Simulation summary

Compound  Symmetry  Case  Theory  Result
Sc2AsTe  R-3m  -  LAK  DOS near EF (about ±0.2 eV) 0.479 states/eV per atom; mean Fermi speed 4.559 10⁵ m/s
VRuPtAu  Pmmm  -  DFT (PBEsol)  DOS near EF (about ±0.2 eV) 0.992 states/eV per atom; mean Fermi speed 2.726 10⁵ m/s; spin polarization near EF 48.01 %; maximum spin magnetic moment on a single atom 0.849 Bohr magnetons
SrHfPd2  P4/mmm  -  OFR2  DOS near EF (about ±0.2 eV) 0.593 states/eV per atom; mean Fermi speed 4.594 10⁵ m/s
Ag5Sn  C2  -1% biaxial strain in the (100) plane  DFT (PBEsol)  DOS near EF (about ±0.2 eV) 0.272 states/eV per atom; strain energy Es 1.292 meV/atom; average in-plane stress (tensile positive) -1.216 GPa
MoAgCu2  Pmm2  -  r²SCAN+SOC  DOS near EF (about ±0.2 eV) 0.703 states/eV per atom; mean Fermi speed 3.070 10⁵ m/s
Ru2GeGa  P4/mmm  -  optB86b-vdW  DOS near EF (about ±0.2 eV) 0.581 states/eV per atom; mean Fermi speed 4.648 10⁵ m/s
VSnS2Se2  P-3m1  +1% biaxial strain in the (0001) plane  DFT-LDA  DOS near EF (about ±0.2 eV) 0.384 states/eV per atom; spin polarization near EF 71.34 %; maximum spin magnetic moment on a single atom 1.134 Bohr magnetons
NiTi  P21/m  -  AM05  DOS near EF (about ±0.2 eV) 0.752 states/eV per atom; mean Fermi speed 1.976 10⁵ m/s